formula & symmetry & case & theory & remark & result & lab value \\
\hline
tetragonal Cu2SnGaP4 & I-4 & - & PBEsol & - & formation energy 0.0 eV/atom & - \\
FeCd$_{2}$Ag & #123 & (001) biaxial strain, ε = +2% & HSE12s & doubtful; without LO-TO splitting & highest zone-center phonon 163 cm-1 & - \\
Ga$_{2}$Al$_{3}$S$_{8}$ & #12 & - & r2SCAN & - & lowest optical phonon at the zone centre (negative if imaginary) 100.3 cm⁻¹ & - \\
Ca4Zn2SbAsBi2 & Cm & - & HSE06 & - & calculated smallest direct gap 0.790 eV & - \\
Sr$_{2}$ZnBi$_{2}$ & #36 & - & r²SCAN0 & - & calculated smallest direct gap 1.161 eV & - \\
Ca$_{2}$SeS$_{2}$ & #12 & - & r2SCAN & doubtful & electron effective mass 0.34 m_e & - \\
InGa$_{5}$Sb$_{6}$ & #156 & (10-10) biaxial strain, ε = -2% & r²SCAN+D3(BJ) & - & energy relative to the unstrained cell 8.713 meV/atom; mean in-plane stress, positive in tension -2.374 GPa & - \\
Cd4HgS5 & I-4m2 & - & SevenNet-l3i5 (machine-learned potential) & without LO-TO splitting & highest zone-center phonon 269 cm-1 & - \\
BaAl$_{2}$O$_{4}$ & #182 & under +3.6% shear between [1-100] and [0001] & PBEsol & - & lowest optical phonon at the zone centre (negative if imaginary) 39.85 cm⁻¹; mean electronic relative permittivity 3.070; long-wavelength refractive index (mean over directions) 1.752 & unstrained BaAl2O4 (P63): refractive index 1.683 (at 589 nm) \\
In$_{3}$Ga$_{2}$AsSb$_{4}$ & #160 & - & LDA & - & volume 30 Å³/atom & - \\
HfSn$_{2}$S$_{6}$ & #148 & - & PET-OMat-S+D3(BJ) (machine-learned potential) & - & formation energy -0.9 eV/atom & - \\
Ni$_{3}$In & #194 & under uniaxial strain of -2.4% in the [1-100] direction & HISS & doubtful: the cell isn't fully relaxed & density of states within about 0.2 eV of the Fermi level 0.244 states/eV per atom; spin polarisation near the Fermi level -4.96 %; largest spin moment on one atom 1.003 μB; energy relative to the unstrained cell -2.754 meV/atom; uniaxial stress, positive in tension 2.348 GPa & - \\